{"compound": "BaAl2Zr2O8", "space_group": "P-3", "method": "HSE06", "calculated band gap [eV]": 5.82}